Computed values

V3MnRu4 (space group R-3m) by r2SCAN meta-GGA → average partial charge on vanadium by Bader partitioning 1.15 e, average partial charge on manganese by Bader partitioning 0.62 e, average partial charge on ruthenium by Bader partitioning -1.02 e
hexagonal MoNb2B6 (space group P6/mmm) by r2SCAN meta-GGA → average partial charge on niobium by Bader partitioning 1.44 e, average partial charge on molybdenum by Bader partitioning 0.96 e, average partial charge on boron by Bader partitioning -0.64 e
cubic potassium hexafluoromolybdate(III) (K3MoF6) (space group Fm-3m) by r2SCAN+U → average partial charge on potassium by Bader partitioning 0.91 e, average partial charge on molybdenum by Bader partitioning 2.14 e, average partial charge on fluorine by Bader partitioning -0.81 e
rhombohedral NaBaScB2O6 (space group R-3) by r2SCAN meta-GGA → average partial charge on sodium by Bader partitioning 0.89 e, average partial charge on barium by Bader partitioning 1.62 e, average partial charge on scandium by Bader partitioning 2.16 e, average partial charge on boron by Bader partitioning 2.40 e, average partial charge on oxygen by Bader partitioning -1.58 e
tetragonal Pt4Ca2LiSi3 (space group P-4m2) by r2SCAN meta-GGA → average partial charge on lithium by Bader partitioning 0.85 e, average partial charge on calcium by Bader partitioning 1.44 e, average partial charge on platinum by Bader partitioning -1.58 e, average partial charge on silicon by Bader partitioning 0.86 e
SrMgAg4Zn2 (space group R-3m) by r2SCAN meta-GGA → average partial charge on strontium by Bader partitioning 1.39 e, average partial charge on magnesium by Bader partitioning 1.57 e, average partial charge on silver by Bader partitioning -0.76 e, average partial charge on zinc by Bader partitioning 0.03 e
orthorhombic Zn4Au3Cu4 (space group Immm) by r2SCAN meta-GGA → average partial charge on copper by Bader partitioning 0.08 e, average partial charge on gold by Bader partitioning -0.53 e, average partial charge on zinc by Bader partitioning 0.31 e
La2Ru2Ga3 (space group P-1) by r2SCAN meta-GGA → average partial charge on lanthanum by Bader partitioning 1.32 e, average partial charge on ruthenium by Bader partitioning -1.05 e, average partial charge on gallium by Bader partitioning -0.18 e